ZrGaMg<sub>2</sub> (space group I4/mmm), using the ZrGaAl<sub>2</sub> cell parameters by DFT (PBEsol) -> mean density of states in a window of roughly ±0.2 eV centred on E<sub>F</sub> 0.890 states/eV per atom, average electron speed at the Fermi level 3.660 10⁵ m/s
PdTe2 (space group P-3m1), +2.25% shear strain between [0001] and [1-100] by r2SCAN+SOC -> mean density of states in a window of roughly ±0.2 eV centred on E<sub>F</sub> 0.473 states/eV per atom, average electron speed at the Fermi level 5.929 10⁵ m/s, E(ε) − E(0) 0.397 meV per atom, shear stress component 0.248 GPa
C11b niobium disilicide, shear strain of +4.5% between the [100] and [001] directions by vdW-DF-cx -> mean density of states in a window of roughly ±0.2 eV centred on E<sub>F</sub> 0.325 states/eV per atom, average electron speed at the Fermi level 6.627 10⁵ m/s, E(ε) − E(0) 16.89 meV per atom, shear stress component 8.177 GPa
WAu<sub>3</sub> (space group Pmmn), under uniaxial strain of -0.75% in the [010] direction by HSE06 hybrid DFT -> mean density of states in a window of roughly ±0.2 eV centred on E<sub>F</sub> 0.796 states/eV per atom, E(ε) − E(0) 0.348 meV per atom, uniaxial stress (+ tensile, − compressive) -0.954 GPa